- tetragonal gallium phosphide (space group P42/mnm): HSE12s calculated direct gap E_g,dir 2.091 eV [experiment: GaP (phase not stated): smallest direct gap = 2.77 eV (4 K)]
- rhombohedral Sn3TeSe8 (space group R-3m), two-dimensional structure, 2 layers: sX-LDA calculated direct gap E_g,dir 1.159 eV